- LiNbO3 (C2/m), at 12 GPa: r2SCAN (remark: doubtful: it includes the strain energy of another functional's geometry) enthalpy relative to the R-3c structure 94.04 meV/atom
- FePtAs (P-62m): PET-OMat-S (machine-learned potential) volume 14.9 Å³ per atom
- ScIn2YN4 (C2/m): MACE-MPA-0 (machine-learned potential) (remark: without LO-TO splitting) highest zone-center phonon 496 cm⁻¹
- Ru2PS2Br (P21), +1.5% biaxial strain parallel to (001): r2SCAN+SOC calculated band gap 0.00 eV